Calculated properties

CsWH2Cl8 (P-1) was studied in DFT-HSE06, where its calculated electronic band gap equals 1.4 eV.